First-principles data

According to DFT-r2SCAN, amorphous W2C (without spin, neighbours within 0.45 Å of the summed covalent radii) (remark: a learned potential made the glass) has a mean C-W distance of 2.19 Å and a mean W-W distance of 3.00 Å.